[r2SCAN+rVV10] cluster of 3 titanium atoms on a bare (101̄0)-oriented wurtzite ZnO substrate, putative global minimum, including any reaction with the surface (remark: may include a change of the surface itself; an atom lies within the surface; it reacts with the surface, and a lower structure may well be missing): shortest Ti-Ti distance in the cluster = 3.25 Å, net Hirshfeld spin moment of the cluster = 0.0 Bohr magnetons, adhesion energy of the cluster to the support, without cluster relaxation energy (positive = attractive) = 19.95 eV